Calculated properties

ordered CdS0.2Se0.8 (No. 139) by r²SCAN (remark: doubtful: the gap is so narrow that the bands may be crossed or inverted) → calculated direct gap E_g,dir 0.948 eV
Cs2Y2MgCdSe6 (No. 38), lattice fixed to that of Cs2Y2MgZnSe6 by HSE06 → calculated band-gap energy 3.24 eV
AlV3O6 (R3) by r²SCAN (remark: not the ground state) → DOS within ~0.2 eV of E_F 0.364 states/eV per atom, spin polarisation of the electronic states near the Fermi level 100 %, maximum local spin moment 1.670 μB
ordered Ba0.25Ca0.75Te (No. 123) by PBEsol → calculated band-gap energy 1.30 eV
Ba4P2O (Cmce), +1% biaxial strain in the (001) plane, other dimensions held by r²SCAN → strain energy per atom 1.808 meV per atom, mean in-plane stress (negative in compression) 0.892 GPa
ordered Mg0.75Zn0.25O (No. 65), ε_biax = +3.6% in the (001) plane by r²SCAN → lattice parameter along the a axis 6.173 Å, b-axis length 8.734 Å, unit cell dimension c 2.936 Å, D_calc 4.244 g/cm3, mean nearest-neighbour distance 2.125 Å, shortest Mg–X distance (X in the first shell) 2.110 Å
Sc3C2 (No. 166), lattice fixed to that of Sc3N2 by SevenNet-0 (machine-learned potential) → lowest zone-centre optic mode frequency (negative when imaginary) 138.6 cm⁻¹
YTiNO2 (No. 24) by r2SCAN+D3(BJ) → lowest zone-centre optic mode frequency (negative when imaginary) 57.45 cm⁻¹, ⟨ε_∞⟩ 7.162, directionally averaged long-wavelength refractive index 2.676
Li2InYSe4 (No. 10) by WC → V/N 21.8 Å³/atom
CuAlCOCl4 (No. 2), -0.5% uniaxial deformation along [100] by PET-OMat-S+D3(BJ) (machine-learned potential) → strain energy per atom 0.109 meV per atom, stress along the uniaxial loading direction (positive for tension) -0.130 GPa
Na2ZnSiS2Se2 (No. 42) by r²SCAN → d_max from Si to its first coordination shell 2.277 Å
RbKAs2F8 (No. 5) by HSE06 → calculated band-gap energy 6.27 eV
Si3C (P-3m1), +2% uniaxial strain along [11-20] by MEAM (force field) → V/N 15.3 Å³/atom
MgRhZn (Imma), on the lattice of MgAgZn by WC → calculated band-gap energy 0.00 eV
arsenopyrite-type RuSbS by PET-OMat-S (machine-learned potential) → V/N 18.7 Å³/atom
HfIn3N4 (No. 221), ε_biax = +0.8% in the (110) plane by HSE06 → lowest zone-centre optic mode frequency (negative when imaginary) 95.78 cm⁻¹
CsCl-type CoSi (Pm-3m), -0.75% biaxial strain in the (001) plane by MVS → calculated band-gap energy 0.00 eV
CaYC4 (No. 65) by r²SCAN → V/N 14.6 Å³/atom
Zn4OTe2S (P-42m) by HSE06 (remark: doubtful) → calculated band-gap energy 0.44 eV
alpha-quartz silicon dioxide (No. 154), [1-100]–[0001] shear strain: +2.25% by PET-OMAD-S (machine-learned potential) → strain energy per atom 1.111 meV per atom, shear stress τ 1.231 GPa
Cs2GeF2Cl4 (I4/mmm), at 4 GPa by r2SCAN+D3(BJ) → static relative permittivity 4.9
Y2MoAl3 (No. 166) by PET-OMat-S (machine-learned potential) → bulk elastic modulus 88 GPa
Rb5K3S4 (Pm) by LDA → V/N 30.2 Å³/atom
FrScSe2 (No. 194) by r²SCAN → static relative permittivity 14.6